optB88-vdW//rev-vdW-DF2 predicts that the decomposition of CCHCHCHCC* into CCCHCHCC* and H* over Si/Ti-terminated TiSi2(131) in the C54 phase (lattice constants ordered a < b < c) (remark: the same calculation in rev-vdW-DF2 missed its lab check; the surface itself rearranges; a much lower path may exist) has an activation barrier from the adsorbed reactant of 1.52 eV.

rev-vdW-DF2 gives the reaction Sc(N(CH3)2)3* → Sc(N(CH3)2)2* + N(CH3)2* on Al/Sc-terminated Al3Sc(111) precovered with 3.4 N(CH3)2 per nm² (2.03 nm² cell) (remark: this method missed its lab check on clean surfaces' barriers; the layer rearranges into a higher form than its reference, and a lower one may exist; an adsorbed state may be short-lived) an activation barrier from the adsorbed reactant of 1.02 eV.

RPBE//rev-vdW-DF2 predicts that Rh(acac)(CO)2* → Rh(acac)(CO)* + CO* on Rh(211) with 11.2 H per nm² preadsorbed (1.78 nm² cell, acac: acetylacetonate) has an activation barrier from the adsorbed reactant of 0.12 eV, an energy of the transition state relative to the gas-phase reactant of -0.23 eV and an energy of the transition state less that on the clean surface, both relative to the gas of 1.38 eV.

optB88-vdW//rev-vdW-DF2 gives the reaction Ni(acac)2* → Ni(acac)* + acac* on Ni/Si-terminated NiSi(111) precovered with 3.9 CH3 per nm² (1.54 nm² cell, acac: acetylacetonate) (remark: the same calculation in rev-vdW-DF2 missed its lab check on clean surfaces' barriers; the path may rise further; a lower path may have been missed; only an estimate, as no saddle converged; DFT didn't follow the whole path) an activation barrier from the adsorbed reactant of 0.32 eV.

optB88-vdW//rev-vdW-DF2 gives the reaction Si2Cl6* → 2 SiCl3* on Si-terminated tetragonal MoSi2(112) precovered with 3.0 (Cp) per nm² (1.65 nm² cell) (remark: the same calculation in rev-vdW-DF2 missed its lab check on clean surfaces' barriers; the surface itself rearranges; the layer rearranges into a higher form than its reference, and a lower one may exist; the search may have missed a lower arrangement of the layer; DFT didn't follow the whole path; further bonds break past the saddle) an activation barrier from the adsorbed reactant of 1.90 eV and an energy of the transition state relative to the gas-phase reactant of 1.04 eV.

RPBE//rev-vdW-DF2 gives CH3CH2CH2CH2(ads) → CH3CH2CH2CH(ads) + H(ads) on the Ir(100) surface an activation barrier from the adsorbed reactant of 0.12 eV.

r2SCAN+rVV10//rev-vdW-DF2 predicts that CH3OH* dissociation into CH3* and OH* on Ru(10-15) with 8.9 preadsorbed CO per nm² (1.35 nm² cell) (remark: the same calculation in rev-vdW-DF2 missed its lab check on clean surfaces' barriers; the layer rearranges into a higher form than its reference, and a lower one may exist; the search may have missed a lower arrangement of the layer) has an activation barrier from the adsorbed reactant of 1.70 eV, a reverse activation barrier from the separately adsorbed products of 2.46 eV, an energy of the transition state relative to the gas-phase reactant of 0.47 eV and an energy of the transition state less that on the clean surface, both relative to the gas of 0.43 eV.

RPBE//rev-vdW-DF2 predicts that the reaction Ir(acac)(CO)* → Ir(CO)* + acac* on Si-terminated IrSi(011) (axes b < a < c) (acac: acetylacetonate) (remark: DFT didn't follow the whole path; the top lies below the separated reactants or products) has an activation barrier from the adsorbed reactant of 0.00 eV.

r2SCAN+rVV10//rev-vdW-DF2 gives SiClI(ads) → SiI(ads) + Cl(ads) on HfSi(210) (Si termination, b < c < a setting) (remark: the same calculation in rev-vdW-DF2 missed its lab check) an activation barrier from the adsorbed reactant of 0.16 eV.

r2SCAN+rVV10//rev-vdW-DF2 predicts that the reaction SiH2I2* → SiHI2* + H* on Si-terminated PtSi(011) (axes b < a < c) precovered with 3.8 CH2CHCH2 per nm² (1.58 nm² cell) (remark: the same calculation in rev-vdW-DF2 missed its lab check on clean surfaces' barriers; the barrier may be too high, as the path starts above the reactants' lowest state; the layer rearranges into a higher form than its reference, and a lower one may exist) has an activation barrier from the adsorbed reactant of 1.13 eV, a reverse activation barrier from the separately adsorbed products of 1.73 eV and an energy of the transition state relative to the gas-phase reactant of 0.55 eV.

optB88-vdW//rev-vdW-DF2 predicts that MoOCl3* → MoCl3* + O* on Mo(110) precovered with 10.7 H/nm² (1.12 nm² cell) (remark: the same calculation in rev-vdW-DF2 missed its lab check on clean surfaces' barriers; it may split as it lands) has an activation barrier from the adsorbed reactant of 0.34 eV.

optB88-vdW//rev-vdW-DF2 predicts that the reaction AlH(MeCp)* → AlH* + (MeCp)* on Al-terminated D023-ZrAl3(110) (remark: the same calculation in rev-vdW-DF2 missed its lab check) has an activation barrier from the adsorbed reactant of 0.53 eV.

r2SCAN+rVV10//rev-vdW-DF2 gives the reaction Hf(NH2)F* → HfF* + NH2* on Hf/N-terminated HfN(100) (remark: the same calculation in rev-vdW-DF2 missed its lab check) an activation barrier from the adsorbed reactant of 1.61 eV.

rev-vdW-DF2 predicts that the reaction SiH3SiH2SiH2* → SiH3SiH2* + SiH2* on Co/Si-terminated CoSi2(110) (remark: this method missed its lab check; a bond is so stretched that an adsorbate may be little more than its pieces; the barrier may be far too high, as the path may not begin at the reactant's lowest pose) has an activation barrier from the adsorbed reactant of 0.69 eV.

r2SCAN+rVV10//rev-vdW-DF2 gives the reaction CCCHC(C)O* → CHCC* + CCO* on Al/Cu-terminated η2-CuAl(001) (axes b < c < a) (remark: the same calculation in rev-vdW-DF2 missed its lab check; the surface itself rearranges; a much lower path may exist) an activation barrier from the adsorbed reactant of 1.46 eV.

rev-vdW-DF2 predicts that the reaction Ni(CH2CHCH2)(Cp)* → Ni(CH2CCH2)(Cp)* + H* on Ni-terminated δ-Ni2Si(100) (axes b < a < c) precovered with 13.4 Si per nm² (1.05 nm² cell) (remark: this method missed its lab check on clean surfaces' barriers; the surface itself rearranges) has an activation barrier from the adsorbed reactant of 2.47 eV and an energy of the transition state relative to the gas-phase reactant of 0.20 eV.

r2SCAN+rVV10//rev-vdW-DF2 gives the elementary step CCHCHCO* + * → CHCHC* + CO* on Pt(111) (remark: the same calculation in rev-vdW-DF2 missed its lab check) an activation barrier from the adsorbed reactant of 0.72 eV.

optB88-vdW//rev-vdW-DF2 gives the reaction AlH(acac)* → Al(acac)* + H* on Al-terminated NiAl(100) (acac: acetylacetonate) (remark: the same calculation in rev-vdW-DF2 missed its lab check) an activation barrier from the adsorbed reactant of 0.61 eV.

r2SCAN+rVV10//rev-vdW-DF2 predicts that the reaction Si2H6* → SiH3SiH2* + H* on Si-terminated TaSi2(10-12) precovered with 7.9 CH3 per nm² (1.53 nm² cell) (remark: the same calculation in rev-vdW-DF2 missed its lab check on clean surfaces' barriers; the surface itself rearranges; an adsorbed state may be short-lived; it may split as it lands; the layer has a lower arrangement that the search missed; the layer rearranges into a higher form than its reference, and a lower one may exist; the barrier may be too low, as DFT didn't follow the whole path) has an activation barrier from the adsorbed reactant of 0.12 eV.

RPBE//rev-vdW-DF2 gives the reaction Al(CH3)2Cl* → Al(CH3)2* + Cl* on Al-terminated γ-TiAl(110) precovered with 6.6 I per nm² (1.37 nm² cell) (remark: the surface itself rearranges; the layer rearranges into a higher form than its reference, and a lower one may exist; an adsorbed state may be short-lived; may include a further rebuilding of the surface; the reactant is unbound in this method, so this means little) an activation barrier from the adsorbed reactant of 0.66 eV.

r2SCAN+rVV10//rev-vdW-DF2 gives dissociation of adsorbed Rh(CH2CHCH2)(CO)2 into adsorbed Rh(CH2CCH2)(CO)2 and adsorbed H on Si-terminated MnP-type RhSi(011) (axes b < a < c) precovered with 12.6 Si atoms/nm² (1.58 nm² cell) (remark: the same calculation in rev-vdW-DF2 missed its lab check on clean surfaces' barriers; an adsorbed state may be short-lived; the barrier may be too high, as the path starts above the reactants' lowest state; the search may have missed a lower arrangement of the layer) an activation barrier from the adsorbed reactant of 2.02 eV.

r2SCAN+rVV10//rev-vdW-DF2 predicts that the reaction Al(C2H5)2(acac)* → Al(C2H5)(acac)* + C2H5* on Al/Ru-terminated RuAl(110) (acac: acetylacetonate) (remark: the same calculation in rev-vdW-DF2 missed its lab check; the slab's lower magnetic state isn't used) has an activation barrier from the adsorbed reactant of 0.10 eV and an energy of the transition state relative to the gas-phase reactant of -2.71 eV.

rev-vdW-DF2 gives loss of one H atom from adsorbed CH3OH to the surface, forming CH2OH* and H*, on Al-terminated Ni2Al3(10-11) (remark: this method missed its lab check) an activation barrier from the adsorbed reactant of 1.37 eV and an energy of the transition state relative to the gas-phase reactant of 0.44 eV.